Calculated properties

| Compound | Symmetry | Functional | Remark | Enthalpy of formation [eV per atom] |
|---|---|---|---|---|
| hexagonal Zr<sub>6</sub>SiSb<sub>2</sub> | #189 | BEEF-vdW | - | -0.71 |
| cubic NiCo | #221 | r²SCAN | - | 0.12 |
| trigonal Pt<sub>3</sub>SeS<sub>3</sub>Te<sub>2</sub> | #156 | HSE06+D3(BJ) | doubtful: it includes the strain energy of another functional's geometry | -0.42 |
| HgGeSe | Pmn21 | GGA-PBEsol | - | -0.11 |
| tetragonal Sr<sub>2</sub>CdAg<sub>4</sub>Ga<sub>3</sub> | #115 | PET-OMAD-S (machine-learned potential) | - | -0.30 |
| trigonal Hg<sub>2</sub>ZnSe<sub>3</sub> | #164 | DFT-LDA | - | -0.21 |
| orthorhombic Al<sub>3</sub>BAs<sub>3</sub>Sb | #38 | HSE | doubtful: it includes the strain energy of another functional's geometry | -0.30 |
| tetragonal ordered Hg<sub>0.5</sub>Cd<sub>0.5</sub>S<sub>0.75</sub>Se<sub>0.25</sub> | #123 | BEEF-vdW | doubtful: it includes the strain energy of another functional's geometry | -0.21 |
| tetragonal Ta<sub>2</sub>MnRu<sub>3</sub> | #123 | WC | - | -0.22 |
| rhombohedral Ga<sub>7</sub>N<sub>3</sub>As<sub>4</sub> | #160 | GGA-PBEsol | - | -0.11 |
| orthorhombic Cs<sub>3</sub>AuGe<sub>4</sub> | #59 | r²SCAN | - | -0.35 |
| cubic Sc<sub>3</sub>GaO | #221 | GGA-PBEsol | - | -1.62 |